{"formula": "Gd2O2Te", "sg": "#139", "xc": "r2SCAN", "bulk elastic modulus [GPa]": 82}
{"formula": "BiSbO3", "sg": "#76", "xc": "DD-RSH-CAM with spin-orbit coupling", "calculated band-gap energy [eV]": 3.44}
{"formula": "SiTe2", "sg": "#122", "xc": "r2SCAN", "shear modulus [GPa]": 11, "elastic modulus (E) [GPa]": 28}
{"formula": "intermetallic ErScZr2Ru4", "sg": "#123", "case": "(100) facet", "xc": "r2SCAN", "surface energy [J/m²]": 2.18}